With PBEsol, we obtain for the band of the Ga-O stretch of OH bonded to Ga (4 modes per cell) at the reacting site after the step O-H* + MoO2Cl2 → O-MoO2Cl* + HCl on GaAs(110), with one OH on each top Ga and one H on each top As (1.4 nm² cell) (remark: the product may have lower forms) an average bond length for the stretching mode of 1.818 Å.

Calculations on hydrolytic cleavage of the hafnium–oxygen bond of the HfO2 model compound Hf(OH)F2-OHf(OH)3 by H2O in an aqueous medium (hydrolyzed in pure water, 3 more waters included explicitly) with PBE0-D3(BJ)/SMD//B3LYP-D4 (remark: this method missed its lab check; includes the metal's uptake of water; the metal may hold too few waters; forms with a further bridge, which can be much lower, were left out) yield a Gibbs energy change ΔG for forming the prereaction complex from the separated reactants at 25 °C of -102.1 kJ/mol, a ΔGTS relative to the free reactants for Hf–O bond scission at 25 °C of -47.1 kJ/mol and a G(product complex) − G(separated reactants) at 25 °C of -67.8 kJ/mol.

Calculations on the solute Al on the (111) surface of Co (Fm-3m) (unreconstructed, with the B step (close-packed, with a triangular microfacet), on the vicinal (332) surface with terraces 11.3 Å wide, one Al per 7.3 Å of step, with Al attached to the step as an adatom) with PBEsol yield a z − z(unrelaxed step edge) of -0.07 Å, a Δx from the unrelaxed step edge (+x towards the lower terrace) of 2.10 Å and a shortest Al-Co interatomic distance of 2.42 Å.

With LAK on r²SCAN geometries, we obtain for an H atom (neighbours Ga at 1.58 Å (which has 3 O), Zn at 1.90 Å (3 O); nearest O at 2.54 and 2.71 Å) at an O vacancy holding one H (charge +1; as H on metal; the missing O was bonded to 1 Ga and 2 Zn; nearest metals Ga at 1.7 Å, Zn at 2.0 Å, Zn at 2.1 Å, Ga at 3.0 Å and Zn at 3.4 Å) in amorphous gallium-zinc oxide (1:2 Ga:Zn) (remark: such values missed their lab check, which had only other elements; a learned potential made the glass) a C_Q (e²qQ/h) of ²H of 0.083 MHz and an electric field gradient asymmetry parameter of 0.28.

With HSE06-D3(BJ)//r²SCAN+rVV10, we obtain for the etch step (*O)SiF3 + HF(g) + HF(g) → *OH + HF(g) + SiF4(g) (HF breaking the last Si-O back bond, with a second HF as the proton's relay; once the site has reacted with 2 HF) on α-quartz SiO2(10-10) at 7.6 vicinal silanol groups/nm² (A_cell = 1.31 nm²) (remark: r2SCAN+rVV10 missed its lab check on barriers; a higher saddle may lie on the way; the saddle covers only a later part of the step; the saddle covers only part of the step) a transition-state energy relative to the adsorbed products of 1.34 eV.

Calculations on interstitial C in zinc-blende InP (F-43m) (neutral, 2 unpaired electrons) with HSE06 (partly with r²SCAN force constants) + T-matrix and Boltzmann transport (remark: the same calculation in r2SCAN missed its lab check; leaves out scattering by the defect's spin or reorientation; rough, as an atom is too loosely held to be harmonic) yield a phonon thermal conductivity at 300 K and a defect density of 1 × 10¹⁷ cm⁻³ of 71.0 W/m-K, a phonon thermal conductivity at 300 K and a defect density of 1 × 10¹⁸ cm⁻³ of 66.0 W/m-K, a κ_lat(300 K) at a defect concentration of 1×10¹⁹ cm⁻³ of 48.1 W/m-K, a kph (300 K, defect conc. 1e20 cm⁻³) of 25.9 W/m-K and a κL at 300 K with 1 × 10²¹ defects/cm³ of 11.8 W/m-K.

With PBEsol ΔSCF on r²SCAN+rVV10 geometries, we obtain for a Zr atom (in Br3Zr; bonded to 3 Br, and to 3 O of the surface) of the adsorbed product of the step O-H* + ZrBr4 → O-ZrBr3* + HBr on hydroxylated m-ZrO2(-111) at a bridging OH coverage of 4.5 nm⁻² (surface coverage 0.75 nm⁻²) (remark: its lab check passed, but had no case like this; the product may have lower forms; less sure for a transition metal in a compound) a ΔEB(Zr 3d5/2) relative to the substrate line of 0.28 eV.

With harmonic transition-state theory on rev-vdW-DF2, we obtain for the reaction Ni(tmeda)Cl2* → NiCl2* + tmeda* on Al/Ni-terminated NiAl(110) precovered with 5.5 C2H5 per nm² (1.64 nm² cell, tmeda: tetramethylethylenediamine) (remark: this method missed its lab check on clean surfaces' barriers; the layer has a lower arrangement that the search missed; the search may have missed a lower arrangement of the layer; DFT didn't follow the whole path; may be too fast, as any rise to the separated fragments isn't counted) a 200 °C forward rate constant, log10(k/s⁻¹) of 6.3, a 300 °C forward rate constant, log10(k/s⁻¹) of 7.6 and a 400 °C forward rate constant, log10(k/s⁻¹) of 8.5.

Calculations on a •O=Hf2 center near the interface of a-HfO2 with single-layer WSe2 (1.2 Å into the amorphous HfO2 from interface 2, total charge 0, reaction: O-H + H′2 → O-H′ + HH′) with HISS (remark: one path at one site in one model; an end point may not be fully relaxed; not checked against measurements) yield a final-state energy relative to the isolated neutral passivated site and gas-phase H2 of 0.33 eV.

With LAK ΔSCF on r²SCAN geometries, we obtain for an O atom (neighbours Zn at 1.87 Å (which has 4 O), Zn at 2.05 Å (4 O), In at 2.12 Å (6 O), In at 2.13 Å (6 O); 3.88 Å from the defect) at an O vacancy holding one H (charge +1; as H on metal; the missing O was bonded to 5 Zn; nearest metals Zn at 1.9 Å, Zn at 2.0 Å, Zn at 2.1 Å, Zn at 2.4 Å and Zn at 2.5 Å) in amorphous indium-zinc oxide (1:2 In:Zn) (remark: not checked against measurements; a learned potential made the glass; without the cell's charged background, about 0.2 eV higher per unit of positive charge) an O 1s XPS binding energy shift vs. the mean over O atoms in the defect-free film of 0.03 eV.

Calculations on single-atom Ge on monolayer h-BN with rev-vdW-DF2 (remark: the same calculation in r2SCAN+rVV10 missed its lab check on barriers) yield a surface migration energy by the hopping mechanism, easiest direction of 0.320 eV.

Calculations on the SiH4* → SiH3* + H* reaction on CO-precovered (6.2 CO/nm²) RuSi(110) of CsCl type with Ru/Si termination (slab cell with a surface area of 0.97 nm²) with harmonic transition-state theory on rev-vdW-DF2 (remark: this method missed its lab check on clean surfaces' barriers) yield a log10(k_rev/s⁻¹) at 300 °C, per site at unit coverages of 4.8 and a base-10 logarithm of the reaction probability per incident gas molecule at 300 °C, if not blocked by the layer of -0.4.

Calculations on C_O defect near the interface between amorphous HfO2 and the amorphous InGaZnO4 beneath it (1.0 angstroms inside the InGaZnO4 (amorphous) from interface 2) with HISS (remark: one site in one model; one charge is only metastable; the glass itself may hold the carrier; includes a wider rearrangement of the stack; the same calculation in HSE06 missed its lab check) yield a +6/+5 trap level above the valence band edge of amorphous InGaZnO4 of 3.98 eV and a +1/0 trap level above the valence band edge of amorphous InGaZnO4 of 3.66 eV.

Calculations on a single Zr adatom at a B step (with a triangular microfacet) of Hf(0001) with PBEsol (remark: the same calculation in r2SCAN+rVV10 missed its lab check on barriers) yield an Ea for hopping on the upper terrace of 0.032 eV, a hopping barrier for interlayer transport down the step, measured from the upper-edge site of 1.440 eV, an Ehrlich–Schwoebel barrier for hopping (step-descent saddle energy minus terrace saddle energy) of 1.411 eV, a step-down diffusion barrier via atomic exchange, relative to the upper-edge site of 0.122 eV and an ESB for descent by exchange (descent transition state relative to terrace transition state) of 0.094 eV.

Calculations on TiO2 in the rutile structure with Ti partially replaced by Sc and V (1 and 1, respectively, in 16 formula units) (minimum-energy configuration among those examined, no residual stress, sp. gr. Cm, rutile parent-cell axes (a ≤ b)) with r²SCAN+rVV10 (remark: not checked against measurements) yield a unit-cell dimension a of 4.596 Å, a unit-cell dimension b of 4.596 Å, a cell parameter along the c axis of 2.960 Å, a formula-unit volume of 31.26 Å^3 and a largest absolute difference between a cell angle and 90° of 0.2 °.

Calculations on a bilayer of GaSe-type GaInSe2 (Se-In-Ga-Se from the bottom) on GaSe-type GaInSe2 (Se-Ga-In-Se from the bottom) in AbbA BccB stacking (registry given bottom first, anions in caps) with rev-vdW-DF2 (remark: not checked against measurements; sensitive to the choice of valence shells) yield an interlayer gap Δz between the interfacial atomic planes of 3.083 Å.

Calculations on Ta on Al's site in wurtzite AlN (P63mc) (charge 0, spin 1, about C3v symmetry, nucleus: Al with 4 N at 1.86 to 1.90 Å, 3.19 Å from the atom with the most spin, mean of 6 alike) with r²SCAN on HSE06 geometries (remark: the isotropic part lacks core polarization) yield a ²⁷Al Fermi contact coupling A_iso of 11.5 MHz and a b(²⁷Al) = (A∥ − A_iso)/2 of 0.81 MHz.

Calculations on the aqueous cleavage of the In-O bond of In(OH)2(H2O)-OIn(OH)2(H2O) (a cluster model of In2O3) by H3PO4 (3 further explicit waters, etchant at 1 mol/L, an alternative to the lowest path found, a path on which the metal first binds the new group) with PBE0-D3(BJ)/SMD//B3LYP-D4 (remark: this method missed its lab check; the metal has fewer neighbors than in many solids, so may react far more easily than its film; the metal may hold too few waters; ωB97M-V's barriers on metals are below measured ones; forms with a further bridge, which can be much lower, were left out) yield a Gibbs free energy of activation ΔG‡ at 25 °C for the greatest climb from the reactants or any previously reached minimum of 54.7 kJ/mol.

Calculations on polar o-HfO2 with 6.25% of the cations replaced by Er and 1.56% of the O sites left vacant as compensation (biaxially strained (0%) (001) film, single Hf30Er2O63 SQS, coherent polarization reversal, O-crossing path through Pbcm (cation planes traversed)) with LDA (remark: the same calculation in r2SCAN+rVV10 missed its lab check; real films switch at far lower fields) yield an ideal coercive field from the steepest point of the switching energy profile, forward of 19.6 MV/cm and an Ec,int from the path's maximum slope, backward direction of 19.2 MV/cm.

With HSE06, we obtain for Mn on Ga's site next to S on N's site in wurtzite GaN (P63mc) (charge +1, spin 2, about Cs symmetry, nucleus: Ga with 4 N at 1.94 to 1.96 Å, 3.29 Å from the atom with the most spin, mean of 2 alike) (remark: the isotropic part lacks core polarization) a smallest-magnitude principal value of the ⁶⁹Ga hyperfine tensor of 16.4 MHz, a gallium-69 hyperfine parameter along the principal axis of second-strongest coupling of 16.7 MHz and a gallium-69 hyperfine parameter along the principal axis of strongest coupling of 19.5 MHz.

With ωB97X-D3(BJ), we obtain for gaseous Cu(acac)(thf) (name: (acetylacetonato)(tetrahydrofuran)copper) a Hirshfeld charge of the copper atom of 0.31 e, a Hirshfeld fragment charge q(acac) of -0.48 e and a Hirshfeld group charge of tetrahydrofuran of 0.17 e.

Calculations on the TS1 structure on the aqueous-phase pathway for Ge–Si scission of GeH2(SiH3)-SiH3 (a molecular model of SiGe) by the OH⁻ anion (2 further explicit waters, etchant at 1 mol/L, direct path with no adduct; at this point: Ge-O forms and Ge-Si breaks) with B3LYP-D4/C-PCM yield a distance between the central Ge and the leaving Si of 2.896 Å, an abs(ν_imag) of 69 1/cm, a germanium–oxygen separation along the forming bond of 1.974 Å and a ∠(forming bond, bond to LG) of 175 °.

With rev-vdW-DF2, we obtain for the SiHN(CH3)2* fragmentation step giving N(CH3)2* + SiH* on a Ti5Si3(0001) slab with an Si/Ti mixed termination (remark: the program warned about an electronic state) a nitrogen-silicon distance in the activated complex (bond being broken) of 3.58 Å, a TS imaginary mode frequency with a frozen slab (absolute value) of 103 1/cm, a net atomic Bader charges summed over the adsorbate in the transition state of -1.22 e and a zero-point vibrational energy correction to the forward reaction barrier of -0.07 eV.

Calculations on a single Cl atom adsorbed on Ta(100) with transition-state theory on RPBE with r²SCAN+rVV10's prefactor (remark: the same calculation in r2SCAN+rVV10 missed its lab check on barriers) yield a single-path hopping rate in the most favorable direction at 25 °C of 4.7e+10 s⁻¹ and a single-path hopping rate in the most favorable direction at 100 °C of 1.2e+11 s⁻¹.

Calculations on a shorted capacitor of polar (Pca21) ZrO2 (001) between Ti-ended TiN(111) electrodes (8 cation planes thick, rock-salt TiN strained to fit the film, abrupt single-domain model, polarization counted from cubic fluorite, with 1/2 F added for each outermost cation at its top interface, polarized toward the top interface) with spin-polarized r²SCAN+rVV10 on geometries relaxed without spin (remark: the same calculation in HSE06 missed its lab check) yield a φBn at the interface where P points from the electrode into the film of 0.85 eV, a Φn (P pointing toward the interface) of 0.84 eV, a depth of the valence-band maximum below the electrode Fermi level (P away from the interface) of 3.58 eV and a p-type SBH (polarization into the interface) of 3.60 eV.

With TASK on r²SCAN geometries, we obtain for AlSb (F-43m) with Ge on 3.12% of the Sb sites (5.4×10²⁰ cm⁻³) (periodic array of neutral dopants, at the undoped r2SCAN+rVV10 lattice, no spin-orbit coupling) (remark: not checked against measurements) a Fermi level penetration into the valence band (rigid bands of the pure host, same hole density) of 0.181 eV and a g(EF) of the undoped host in the rigid-band model at equal hole concentration of 4.5e+21 per eV per cm³.

Calculations on a Zn atom (bonded to 4 O at 1.88 to 2.03 Å) in amorphous indium-zinc oxide (1:5 In:Zn) (non-defective cell, melt-quench realization 3) with r²SCAN with semicore states (remark: such values missed their lab check; a learned potential made the glass) yield a ⁶⁷Zn NQCC (C_Q) of 34.1 MHz.

With r2SCAN, we obtain for the Ti_Si defect in RhSi (Pnma) (Δμi ≤ 0 and vacancy E_f ≥ 0 as the only bounds on the rich limits, no limits from other compounds) (remark: not checked against measurements) a heat of solution of bulk titanium at the Rh-rich limit of -0.71 eV and a heat of solution of bulk titanium at the Si-rich limit of 0.99 eV.

With DD-PBE0 on HSE06 geometries, we obtain for B on C's site next to P on C's site in 4H-SiC (P63mc) (4H polytype, charge +1, spin 1/2, on the quasi-cubic site of C and the quasi-cubic site of C, about C1 symmetry, nucleus: Si with 2 C at 1.84 to 1.85 Å, 1 B at 1.93 Å and 1 P at 2.17 Å, 1.93 Å from the atom with the most spin) (remark: the isotropic part lacks core polarization) a Si-29 contact hyperfine constant of -19.9 MHz and an anisotropic ²⁹Si hyperfine constant b (A∥ = a + 2b) of -8.12 MHz.

With DLPNO-CCSD(T)/CBS//B3LYP-D4 plus ωB97M-V/SMD solvation, we obtain for F⁻-induced Si–O bond scission of Si(OH)3-OH in water (+1 explicit H2O, [etchant] = 1 M, associative route) (remark: this method missed its lab check; the change with temperature is unreliable; with so few waters the barrier may be far off) a lg(k/s⁻¹) per bond from Eyring theory at 80 °C and c(etchant) = 1 mol/L of 4.4.

With RPBE on r²SCAN geometries, we obtain for Re on Ir's site in IrAl (Pm-3m) (remark: not checked against measurements; may not be converged with the cell's size) a defect formation energy of dissolved Re, chemical potentials fixed by bulk Re and bulk Ir of 0.90 eV.

With ωB97M-V/SMD//B3LYP-D4, we obtain for the first transition state in the aqueous cleavage of the Y-O bond of Y(OH)2(H2O)-OSi(OH)3 (a cluster model of a silicate of Y) by H3PO4 (3 further explicit waters, etchant at 1 mol/L, a path on which the metal first binds the new group; at this point: Y-O forms) a Wiberg bond order (WBO) of the yttrium–oxygen bond to the leaving group of 0.53 and a Wiberg bond order of the Y–O bond being formed of 0.12.